Computed values

| crystal | symmetry | method | result |
|---|---|---|---|
| W2Pt4Sb | P4/mmm | DFT-r2SCAN | volume 17 Å^3/atom |
| NbCo<sub>3</sub>B<sub>2</sub> (niobium cobalt boride) | R-3m | DFT-PBE | net magnetization 0.0 Bohr magnetons per atom |
| RuVF<sub>6</sub> (ruthenium vanadium fluoride) | R-3 | r2SCAN+rVV10 | formation energy -2.6 eV per atom |
| KTlCl4 | P21/c | DFT-r2SCAN | formation energy -1.3 eV per atom |